Simulation summary

r2SCAN meta-GGA predicts that amorphous Ge30As20Sb20Te30 (remark: a learned potential made the glass) has a static dielectric constant of 32.9.

r²SCAN+rVV10 predicts that melt-quenched amorphous B0.5N0.45Si0.05 (density 3.477 g/cm³) (remark: a learned potential made the glass) has a tensile modulus of 665 GPa, an average nearest-neighbor bond length of 1.598 angstrom, a per-atom formation energy of -0.697 eV/atom and a pressure (p) of 28 GPa.

r2SCAN meta-GGA gives melt-quenched amorphous SiMgOxNy (Si:Mg = 78:22, O:N = 65:35) (remark: a learned potential made the glass) a static dielectric constant of 7.34.

r²SCAN+rVV10 predicts that amorphous C65Si20N15 at 3.135 g/cm³ (remark: a learned potential made the glass) has a tensile modulus of 403 GPa, a mean number of nearest neighbours of 3.56, an average nearest-neighbor bond length of 1.627 angstrom, a per-atom formation energy of 0.199 eV/atom and a pressure (p) of 14 GPa.

r²SCAN with HSE06's shift predicts that melt-quenched amorphous Al0.51Bi0.35La0.14O1.5 (remark: a learned potential made the glass) has a computed Tauc gap of 3.78 eV and a n at 633 nm of 2.049.

a learned potential gives melt-quenched amorphous Si0.35Ta0.35La0.3O2.025 a volumetric mass density of 5.503 g/cc, an atomic number density ρ_0 of 68.07 atoms/nm³ and a mean cationic coordination number of 5.611.

r²SCAN with HSE06's shift predicts that melt-quenched amorphous LaZrOxNy (La:Zr = 54:46, O:N = 88:12) (remark: a learned potential made the glass) has a computed Tauc gap of 3.77 eV and a n at 633 nm of 2.198.

r2SCAN meta-GGA gives melt-quenched amorphous Zr0.62Ti0.38O2 (remark: a learned potential made the glass) a static dielectric constant of 25.1.

r2SCAN meta-GGA predicts that melt-quenched amorphous B–C–N–H (20 at.% B, 12 at.% C, 18 at.% N and 50 at.% H, density 2.376 g/cm³) (remark: a learned potential made the glass) has a static dielectric constant of 6.06.

r²SCAN with HSE06's shift gives amorphous As10Se53Te37 (remark: a learned potential made the glass) a n at 1550 nm of 3.906.

r²SCAN with HSE06's shift gives melt-quenched amorphous Si0.56Al0.32Zr0.12O1.84 (remark: a learned potential made the glass) a computed Tauc gap of 5.86 eV and a n at 633 nm of 1.592.

a learned potential predicts that melt-quenched amorphous Ga0.12Si0.15S0.73 has a volumetric mass density of 2.096 g/cc, an atomic number density ρ_0 of 35.08 atoms/nm³ and a mean number of nearest neighbours per atom of 2.585.

r²SCAN with HSE06's shift gives melt-quenched amorphous Ga0.26Ge0.4Se0.34 (remark: a learned potential made the glass; this method failed a lab check: Tauc gap, between like materials) a computed Tauc gap of 0.892 eV.

r2SCAN meta-GGA gives amorphous Fe77B23 (remark: a learned potential made the glass) a volumetric mass density of 7.304 g/cc, a mean number of nearest neighbours of 12.1, an average nearest-neighbor bond length of 2.453 angstrom and a per-atom formation energy of 0.0160 eV/atom.

r²SCAN+rVV10 predicts that melt-quenched amorphous La0.5Nb0.37Ba0.13O1.805 (remark: a learned potential made the glass) has a volumetric mass density of 5.578 g/cc, a tensile modulus of 63.1 GPa, a mean cationic coordination number ⟨CN⟩ of 6.55, an average nearest-neighbor bond length of 2.369 angstrom and a per-atom formation energy of -3.39 eV/atom.

r²SCAN+rVV10 predicts that melt-quenched amorphous Si–C–H (35 at.% Si, 59 at.% C and 6 at.% H, density 2.712 g/cm³) (remark: a learned potential made the glass) has a tensile modulus of 263 GPa, an average nearest-neighbor bond length of 1.821 angstrom, a per-atom formation energy of 0.346 eV/atom and a pressure (p) of -1.5 GPa.